B2GP-PLYP-D3(BJ)//ωB97X-D3(BJ) predicts that the gas-phase dissociative ionization e⁻ + MgCp(OtBu) → MgCp⁺ + OtBu + 2 e⁻ (remark: not checked against measurements) has a thermochemical threshold energy at 0 K of 10.79 eV. PBEsol predicts that the band of the antisymmetric N-H stretch of NH2 bonded to Si (2 modes per cell) at the reacting site after the step N-H* + HfCl4 → N-HfCl3* + HCl on NH₂/NH-terminated β-Si₃N₄(101̄0) (4.5 NH₂ nm⁻², 4.5 NH nm⁻²) (1.3 nm² cell) (remark: not checked against measurements; the product may have lower forms; rough, from few k-points) has an infrared intensity (per cell, summed over both in-plane directions) of 76 km/mol. PBEsol predicts that HfO₂ (polar orthorhombic, Pca2_1) with Ca on 3.12% of cation sites and O-site vacancies of which 1.56% of O sites are compensating and 3.12% uncompensated (stress-free, one quasi-random Hf31CaO61 cell, uniform polarization reversal through the tetragonal structure) (remark: the same calculation in r2SCAN+rVV10 missed its lab check; probably an upper bound; real films switch at far lower fields) has an intrinsic coercive field from the path's steepest slope (forward) of 16.8 MV/cm and an intrinsic coercive field from the path's steepest slope (backward) of 15.1 MV/cm. ωB97M-V/SMD//B3LYP-D4 predicts that H₂F₃⁻-mediated Si–O bond scission in the SiO₂ model cluster Si(OH)F₂-OSi(OH)₃ in water (3 further explicit waters, etchant at 1 mol/L, associative path) (remark: this method missed its lab check) has a Gibbs energy of the third intermediate relative to the separated reactants (adduct, 25 °C) of -33.3 kJ/mol, a Gibbs energy of the fourth transition state relative to the separated reactants (H transfer, 25 °C) of -25.6 kJ/mol, a Gibbs energy of the fourth intermediate relative to the separated reactants (adduct, 25 °C) of -27.2 kJ/mol, a Gibbs energy of the fifth transition state relative to the separated reactants (Si-O breaks and H transfer, 25 °C) of -15.6 kJ/mol and a Gibbs energy of the product complex relative to the separated reactants (25 °C) of -24.8 kJ/mol. r²SCAN predicts that a substrate-free layer, 1.24 nm thick, parallel to the (111) plane of TiSi₂ (#70) (with a the shortest axis and c the longest, 20 atomic layers, both faces Si-terminated and cut 0.28 Å above the next Si layer, with 4.4 H atoms/nm² adsorbed in an ordered layer on the top face, 300 K, current along [1-10]) (remark: not checked against measurements) has a ballistic conductance per width of 5.08 G₀/nm, a ballistic conductance per cross-sectional area of 0.317 ×10¹⁵ S/m², a ratio to the bulk's ballistic conductance per area of 0.510 and a ratio to the bulk's conductivity (at the same constant relaxation time) of 0.234. ωB97M-V/SMD//B3LYP-D4 with no outer waters predicts that the [Ce(C₂O₄)₃(H₂O)₂]³⁻ trianion in the aqueous phase (distorted dodecahedral, doublet, ligand bound by 6 carboxyl O; ligand, in any protonation state: oxalate) has an intrinsic atomic orbital charge on Ce of 1.33 e, a mean intrinsic atomic orbital charge per oxalate ligand of -1.54 e, a mean intrinsic atomic orbital charge per water ligand of 0.14 e, an intrinsic atomic orbital charge on the most positive H of 0.424 e and a spin population on Ce of 1.01. HISS predicts that an O vacancy with 2 N in place of 2 O beside it near the interface of Al2O3 on GaN(0001) (0.8 Å into the amorphous Al2O3 from interface 1, the Ga face, (0001), of GaN against Al2O3) (remark: one site in one model; shallow levels aren't counted; involves a charge at which two N have bonded as N2 or its anion; the defect moves or rebonds away from this site; includes a wider rearrangement of the stack) has a stable charge with the Fermi level at the VBM of GaN of 4 e and a stable charge with the Fermi level at the CBM of GaN of 0.00 e. binary-encounter-Bethe (BEB) theory on Hartree-Fock orbitals with an ωB97M-V threshold predicts that gaseous SnCl(OH)2 (name: chlorodihydroxotin) (remark: this method missed its lab check) has a peak total electron-impact ionization cross section of 9.72 Å². r2SCAN+rVV10 gives a surface O atom (bonded to H and Si, and to Hf of the adsorbate; donating an H bond to O; 0.4 Å below the adsorbate-free surface's top heavy atom) beside intact adsorbed Hf(OiPr)4 on amorphous SiO2 with 4.1 OH per nm² (coverage 0.34 per nm²) (remark: one small patch, and a learned potential made the glass; the surface is metastable, as it has a lower form; at best metastable, as a reacted form is lower) a bond length O-H of 0.99 Å, a bond length O-Si of 1.63 Å, a bond length O-Hf (to the adsorbate) of 2.42 Å and a hydrogen-bond length from H to its acceptor (donated to O) of 1.67 Å. r²SCAN predicts that a Ga atom (bonded to 4 O; 2.55 Å from the defect) at an O vacancy (charge +2; the missing O was bonded to 3 Ga; nearest metals Ga at 2.0 Å, Ga at 2.2 Å, Ga at 2.6 Å, Ga at 3.1 Å and Ga at 3.4 Å) in amorphous form of Ga₂O₃ (remark: such values missed their lab check; a learned potential made the glass) has a quadrupole coupling C_Q of ⁷¹Ga of 32.8 MHz and a field-gradient asymmetry η of 0.70. r2SCAN with half a core hole gives an O atom (neighbours In at 2.06 Å (which has 4 O), In at 2.16 Å (5 O), Zn at 2.16 Å (4 O), In at 2.34 Å (6 O); 2.42 Å from the defect) at an O vacancy (charge +2; the missing O was bonded to 2 In and 2 Zn; nearest metals Zn at 1.9 Å, Zn at 2.3 Å, In at 2.3 Å, In at 3.0 Å and Zn at 3.3 Å) in a-InGaZnO₄ at a low density of 4.75 g/cm³ (1 eV broadening, energy scale calibrated to ZnO's measured peak) (remark: not checked against measurements; a learned potential made the glass; the structure isn't a minimum in HSE06; includes a lasting rearrangement of the glass) a peak cross-section of the O K-edge absorption (1st of 3 peaks) of 1.04 Mb, a peak cross-section of the O K-edge absorption (2nd of 3 peaks) of 0.79 Mb and a peak cross-section of the O K-edge absorption (3rd of 3 peaks) of 0.78 Mb. RPBE on r2SCAN geometries predicts that an additional indium atom in the amorphous TiSi matrix (relaxed from the largest voids, mean over sites) (remark: not checked against measurements; a learned potential made the glass) has a solution energy (against bulk In) of 1.54 eV. r²SCAN gives F on O's site next to Si on Y's site in cubic Y2O3 (Ia-3) (charge 0, C1 symmetry, local vibrational mode: the 3rd highest of 3) (remark: its lab check passed, but had no case like this) an isotope shift of the harmonic wavenumber (³⁰Si in place of ²⁸Si at the defect's Si) of -4.9 cm-1. HSE06 on r2SCAN geometries predicts that an In atom (bonded to 6 O; 3.77 Å from the defect) (the lower in coupling of 2 such) at an O vacancy holding two H (charge 0; as two H on metals; the missing O was bonded to 2 In and 1 Zn; nearest metals Zn at 2.0 Å, In at 2.2 Å, In at 2.5 Å, Zn at 2.7 Å and In at 3.5 Å) in non-crystalline In-Zn oxide of metal composition In:Zn = 5:1 (remark: such values missed their lab check, which had only other elements; a learned potential made the glass; includes a lasting rearrangement of the glass) has a quadrupole coupling C_Q of ¹¹⁵In of -253 MHz. transition-state theory on r2SCAN+rVV10 predicts that the reaction O-Hf(C5H5)(NMe2)2* + H2O → O-Hf(C5H5)(NMe2)(OH)* + HNMe2 (co-reactant's ligand exchange; following O-H* + HfCp(NMe2)3 → O-Hf(C5H5)(NMe2)2* + HNMe2; the grafted Hf is bonded to one O and one OH of the surface) on OH-terminated amorphous HfO₂ (6.7 OH/nm²) (1.19 nm² cell) (remark: this method missed its lab check on barriers; a higher saddle may lie on the way; one patch of a glass that a learned potential made; the barrier may be largely the molecule's release from another site) has a log10 of the rate constant of crossing the barrier in s⁻¹ (from the adsorbed state, 400 °C) of 7.3. r²SCAN gives Vac_Ti in tetragonal SrTiO₃ (#140) (net spin 0 μB at charge -2 and 1 μB at charge -3, in a metastable form at charge -2) (remark: one charge is never the lowest (negative U); one vibration describes it poorly; depends on the cell's size; may include a distortion of the host itself; from an extrapolated curve; such values missed their lab check) a Huang Rhys factor (charge -2, from the geometry of charge -3) of 55 and a Huang Rhys factor (charge -3, from the geometry of charge -2) of 140. ωB97M-V/SMD//B3LYP-D4 predicts that the aqueous cleavage of the Zr-O bond of ZrF3-OSi(OH)3 (a cluster model of a silicate of Zr) by HF with H3O⁺ (3 further explicit waters, etchant at 1 mol/L, its parts already together, a path on which the metal first binds the new group) (remark: this method missed its lab check; includes the metal's uptake of water; the metal may hold too few waters; forms with a further bridge, which can be much lower, were left out) has an electronic energy of the reactant complex relative to the separated reactants of -126.5 kJ/mol, an electronic energy of the first transition state relative to the separated reactants (Zr-F forms) of -103.2 kJ/mol, an electronic energy of the first intermediate relative to the separated reactants (with the bond whole and a new group other than water on the metal) of -107.5 kJ/mol, an electronic energy of the second transition state relative to the separated reactants (H transfer) of -106.9 kJ/mol, an electronic energy of the second intermediate relative to the separated reactants (with the bond whole and a new group other than water on the metal) of -148.4 kJ/mol and an electronic energy of the third transition state relative to the separated reactants (H transfer) of -129.2 kJ/mol. r2SCAN with semicore states gives an O atom (bonded to 2 In and 2 Ga at 1.94 to 2.24 Å) in non-crystalline In–Ga–Zn oxide with [In]:[Ga]:[Zn] = 3:1:1 (defect-free, quenched sample 7) (remark: such values missed their lab check; a learned potential made the glass) a quadrupole coupling C_Q of ¹⁷O of 1.70 MHz. HSE06-D3(BJ)//r2SCAN+rVV10 gives the reaction Si-H* + PCl3 → Si-PCl2* + HCl (ligand exchange on a hydrogen-ended surface) on Si(100)-2×1 slab with the dangling bond of every dimer atom saturated by one H (1.18 nm² cell) (remark: its k-points omit Γ, so the gap may be too wide) a lowest unoccupied level of the slab (after the step, with any gaseous product gone, relative to vacuum) of -3.69 eV. r2SCAN+rVV10 on rescaled r2SCAN geometries predicts that Sᵢ in WC (#187) (most stable site, S taken from H2S with release of H2) (remark: not checked against measurements) has a solution energy (without zero-point energy) of 6.00 eV and a solution energy (with zero-point energy from r2SCAN) of 5.95 eV. HISS gives interstitial Si near the interface of HfO2/SiO2 on Si(001) (1.7 Å into the amorphous SiO2 from interface 2, the first interface of SiO2 with HfO2, bonded to 2 O at charge +2, bonded to 3 O + 1 Si at charge 0) (remark: one site in one model; one charge is only metastable; includes a wider rearrangement of the stack; the defect moves or rebonds away from this site; not converged with the cell's size; the same calculation in HSE06 missed its lab check) a transition level above valence band of Si (+1/0) of 1.95 eV. PBEsol ΔSCF on r2SCAN+rVV10 geometries predicts that an F atom (in F5Mo; bonded to Mo, and to Zn of the surface; F-Mo 2.09 Å, F-surface Zn 1.91 Å) of reacted MoF6 (split into F5MoO (with O from the slab, on Zn) and F (on Zn)) on fluorinated ZnO(101̄0) surface of wurtzite, 11.9 F per nm² (coverage 0.75 per nm²) (remark: its lab check passed, but had no case like this; the surface is metastable, as it has a lower form; other products may be lower) has a core-level F 1s binding energy (from the vacuum level of the adsorbate-free surface, calibrated to one measured line) of 691.26 eV. r²SCAN predicts that Hg_Ge in tetragonal GeO₂ (net spin 1 μB at charge -1 and 0 μB at charge -2) (remark: such barriers missed their lab check, and real ones can be far lower) has a classical capture barrier from the configuration-coordinate curves (electron capture at charge -1) of 0.00 eV, a Marcus capture barrier (electron capture at charge -1) of 0.00 eV and a Marcus capture barrier (hole capture at charge -2) of 0.26 eV. one-shot HSE06 on r2SCAN+rVV10 orbitals and geometries predicts that a vacuum-separated Hf₀.₅Zr₀.₅O₂ (112) slab containing 8 cation planes and constructed from the tetragonal structure (space group P42/nmc) (indexed on a 3.6 × 3.6 × 5.2 Å cell, Hf and Zr in alternate planes, with 3 HCl taken up on each face per 37 Å² cell) (remark: not checked against measurements; it may have no barrier to the lower form; only metastable) has a surface energy (mean of both faces, relative to the crystal and free HCl at 0 K) of -0.23 J/m² and an energy relative to the bulk monoclinic (P21/c) phase and free HCl at 0 K of 61.6 meV per cation.